Simulation summary

transition-state theory on HSE06-D3(BJ)//r2SCAN+rVV10 with a CCSD(T) cluster correction gives the etch step (*O)3SiBr + HF(g) → (*O)3SiF + HBr(g) (HF replacing Br) on α-cristobalite SiO2(101) with 4.9 single silanols per nm² (1.63 nm² cell) (remark: r2SCAN+rVV10 missed its lab check on barriers) a log10 of the rate constant in s⁻¹ for passage from the adsorbed state through the TS at 25 °C of -18.4, a log10 of the rate constant in s⁻¹ for passage from the adsorbed state through the TS at 250 °C of -5.2 and a log10 of the rate constant in s⁻¹ for passage from the adsorbed state through the TS at 600 °C of 1.8.
transition-state theory on r2SCAN+rVV10 gives the etch step (*N)2SiF2 + HF(g) + H2O(g) → (*N)SiF3 + *NH + H2O(g) (HF breaking the Si-N back bond, with H2O as the proton's relay; once the site has reacted with 1 HF) on (10-10)-oriented β-Si3N4 covered by NH2 and NH species at respective areal densities of 4.5 and 4.5 per nm² (1.32 nm² cell) (remark: this method missed its lab check on barriers; a lower path may exist) a log10 of the rate constant in s⁻¹ for passage from the adsorbed state through the TS at 25 °C of -23.6, a log10 of the rate constant in s⁻¹ for passage from the adsorbed state through the TS at 250 °C of -8.0 and a log10 of the rate constant in s⁻¹ for passage from the adsorbed state through the TS at 600 °C of 0.4.